Task: estimate the r2SCAN result for an O atom (bonded to 2 In and 1 Zn; 1.54 Å from the defect) at interstitial H (charge +1; as a hydroxyl; nearest metals Ga at 2.2 Å, Zn at 2.4 Å, Zn at 2.4 Å, Zn at 2.5 Å and In at 2.7 Å) in a-InGaZnO₄ obtained at a quenching rate of 3 K ps⁻¹ (remark: such values missed their lab check; a learned potential made the glass).
Answer: quadrupole coupling C_Q of ¹⁷O 4.06 MHz and field-gradient asymmetry η 0.79

Q: What does r2SCAN+rVV10//rev-vdW-DF2 give for splitting of (CH₃)₂NNH₂* into N(CH₃)₂* and NH₂* on the (110) face of molybdenum with preadsorbed oxygen at 10.7 × 10¹⁴ cm⁻² (1.12 nm² cell) (remark: the same calculation in rev-vdW-DF2 missed its lab check on clean surfaces' barriers; the layer has a lower arrangement that the search missed; any barrier to entering the layer is left out)?
A: The energy of the transition state relative to the gas-phase reactant is -1.29 eV.

Q: What does ωB97M-V//ωB97X-D3(BJ) give for the exchange reaction MoOF₄(g) + BCl₃(g) → MoOClF₃(g) + BCl₂F(g) (remark: not checked against measurements)?
A: The reaction enthalpy at 298 K is -39.5 kJ/mol, the Gibbs energy of reaction at 100 °C and 1 bar is -47.0 kJ/mol, the Gibbs energy of reaction at 200 °C and 1 bar is -48.9 kJ/mol, the Gibbs energy of reaction at 300 °C and 1 bar is -50.8 kJ/mol and the Gibbs energy of reaction at 400 °C and 1 bar is -52.6 kJ/mol.

Task: estimate the HSE06 result for a Si vacancy near the interface of Si2N2O on Si(001) (3.5 Å into the Si from interface 1, at a site bonded to 4 Si) (remark: one site in one model; a broken-symmetry spin state; this method missed its lab check).
Answer: vertical level above valence band of Si (charge +1 to 0) 0.20 eV, relaxation energy after the vertical transition (charge +1 to 0) 0.13 eV, vertical level above valence band of Si (charge 0 to +1) -0.05 eV, relaxation energy after the vertical transition (charge 0 to +1) 0.12 eV and mass-weighted displacement ΔQ between the charge states (+1/0) 1.6 amu^½ Å